DFT results

Zn3SSe2 (Immm) by r2SCAN → density of states within about 0.2 eV of the Fermi level 0.166 states/eV per atom